Computed values

HSE06+rVV10 on r²SCAN+rVV10 geometries gives Sb adatom on free-standing O-doped 1H-MoTe₂ monolayer (one upper-face Te replaced by O) (binding site reached from above, in-plane periodic sheet, 63 atoms per cell excluding the adatom) a HOMO energy relative to the vacuum level on the atom's side of -5.38 eV and an E_LUMO − E_vac (atom side) of -3.92 eV.